Computed values

α-cristobalite SiO2(101) with 4.9 single silanols per nm², etch step (*O)3SiF + HF(g) → (*O)2SiF2 + *OH (HF breaking the Si-O back bond; biaxially strained by -2%), 1.57 nm² cell; r²SCAN+rVV10; zero-point correction to the activation barrier (from the adsorbed state): -0.07 eV; zero-point correction to the transition-state energy (relative to the separated reactants): 0.01 eV; zero-point correction to the adsorption energy before reaction: 0.08 eV; zero-point correction to the reaction energy (from the separated reactants to the product): 0.10 eV
Hf0.75Zr0.25O2:Ba (Pca2₁, 6.25% cation-site substitution, 3.12% of O sites vacant for charge balance), stress-free, one quasi-random Hf23Zr7Ba2O62 cell, uniform polarization reversal with oxygen crossing the cation planes, through Pbcm; r²SCAN+rVV10; mean travel of the anions relative to the cations: 0.644 Å; effective charge of an anion over its travel: -2.05 e
GaAs, (O(As)–V(Ga)) defect complex, charge 0, C3v symmetry, atom: the defect's O, with 3 Ga as neighbours; r2SCAN (remark: a nearby empty level may soften the modes too much; another spin is lower in r2SCAN); single-atom (Einstein) wavenumber (stiffest axis, with all other atoms held): 400 cm-1; single-atom (Einstein) wavenumber (middle axis, with all other atoms held): 399 cm-1; single-atom (Einstein) wavenumber (softest axis, with all other atoms held): 258 cm-1
F-43m BAs containing 5.7×10²⁰ cm⁻³ of Si_As defects (1.56% of As sites), periodic array of neutral dopants, at the undoped r2SCAN lattice, no spin-orbit coupling; r2SCAN (remark: not checked against measurements); Fermi level below the valence band edge (undoped host with as many holes in rigid bands): 0.252 eV; density of states at the Fermi level (undoped host with as many holes in rigid bands): 3.5e+21 per eV per cm³
cubic La2O3 (Ia-3), W(La) center, on the 24d site with 6 O neighbours at a mean 2.45 Å, with the pure elements as reservoirs; HSE06 (remark: a hybrid suits this metal reservoir poorly; not checked against measurements); formation energy with Fermi level at valence band top (charge -1): 11.18 eV; formation energy with Fermi level at valence band top (charge -2): 15.94 eV
Mo_Ti in a-Ti35Al15N50, mean over sites; r2SCAN (remark: not checked against measurements; a learned potential made the glass; some hops differ from the host atom's; sites were chosen for an easy hop of the host's atom); binding energy to a neighbouring Ti vacancy (positive if they attract): -0.06 eV
self-trapped holes (a peroxide at charge +2) in amorphous Ga-Zn oxide (Ga:Zn = 1:5), on atoms within a few Å of an O site at the top of the valence band, originally bonded to Zn at 1.90 Å, Zn at 1.98 Å, Zn at 1.98 Å, Zn at 2.01 Å; r2SCAN (remark: a learned potential made the glass; not checked against measurements, and a related check on crystals missed; a single hole may be bound too weakly; one site in one model; includes a lasting rearrangement of the glass; the holes would rather be in the valence band); transition level below conduction band (+2/+1): 1.43 eV; transition level below conduction band (+1/0): 1.49 eV; transition level above valence band (+2/+1): -0.08 eV; transition level above valence band (+1/0): -0.14 eV
isolated slab with 5 metal-atom layers built from bulk Fm-3m HfO2 in the (111) orientation, with 2 H2O taken up on each face per 44 Å² cell; r²SCAN+rVV10 (remark: not checked against measurements; the film left that phase as it relaxed, and what it became depends on the search; sensitive to the arrangement of H); mean bond length of OH bound to 2 cations (at the face with the higher vacuum level): 2.12 Å; mean Bader charge of OH bound to 2 cations (at the face with the higher vacuum level): -0.68 e
NbB2 (P6/mmm), Cl trapped at a vacancy of Nb, Cl next to 10 B and 2 Nb, including the vacancy's formation, Cl taken from HCl with release of H2, removed Nb referred to the pure element; PBEsol on rescaled r²SCAN geometries (remark: not checked against measurements; the real crystal is probably full of vacancies, unlike this ideal one); solution energy (without zero-point energy): 8.33 eV; solution energy (with zero-point energy from r2SCAN): 8.33 eV
4H-SiC, pair made of a Mg atom occupying a Si lattice site and a vanadium atom occupying a Si lattice site, 4H polytype, charge -2, C1 symmetry, local vibrational mode: the 2nd highest of 4, mostly of atoms other than the defect's Mg, in a phonon gap; HSE06 at r²SCAN's lattice (remark: its lab check passed, but had no case like this); harmonic wavenumber: 703 cm-1
amorphous InGaZnO4 with 6.9 OH per nm², band of the Al-O stretch of O bonded to Al, Ga and In (mixed with the In-O stretch of O bonded to Al, Ga and In; the lower in wavenumber of 2 such; one mode per cell) at the reacting site after the step O-H* + O-AlMe2* → (O)2AlMe* + CH4 (earlier: AlMe3 monomer binds at O-H and loses Me as CH4), 1.2 nm² cell; PBEsol (remark: not checked against measurements; one small patch, and a learned potential made the glass; another conformer than in r2SCAN+rVV10; the product may have lower forms); infrared intensity (per cell, field normal to the surface): 0.1 km/mol
H/InP(110) with 10.9 H atoms nm⁻² adsorbed on the originally clean surface, 1.47 nm² cell; HSE06//r²SCAN+rVV10 (remark: a rebuilt layer, which a real surface needn't reach; r2SCAN+rVV10 missed its lab check on level shifts); shift of the vacuum level from the unmodified surface (against the potential deep in the slab): -0.67 eV